Formula, System, Theory, Remark, Result
gas-phase oxidative addition Ru(cymene) + HF → RuH(cymene)F, cymene: p-cymene, ωB97X-D3(BJ), -, F-H distance (reacting bond in the second reactant) 0.93 Å; F-H Mayer bond order (reacting bond in the second reactant) 0.97; Hirshfeld charge on the F in the second reactant -0.22 e
formation of RhH(CH2CHCH2)F(CO)2 from Rh(CH2CHCH2)(CO)2 and HF by gas-phase oxidative addition, -, ωB97X-D3(BJ), the path may end in a higher isomer of the product, "F-H distance (broken bond, in the product) 3.62 Å; F-H Mayer bond order (broken bond, in the product) 0.05; Rh-F distance (new bond in the product) 2.07 Å; Rh-F Mayer bond order (new bond in the product) 0.63; Rh-H distance (new bond in the product) 1.55 Å; Rh-H Mayer bond order (new bond in the product) 0.85"
the transition state of the gas-phase oxidative addition Rh(EtCp)(CO) + HF → RhH(EtCp)F(CO), singlet path, ωB97X-D3(BJ), -, F-H distance (breaking bond) 1.34 Å; F-H Mayer bond order (breaking bond) 0.32; Rh-F distance (forming bond) 2.11 Å; Rh-F Mayer bond order (forming bond) 0.38; Rh-H distance (forming bond) 1.59 Å; Rh-H Mayer bond order (forming bond) 0.59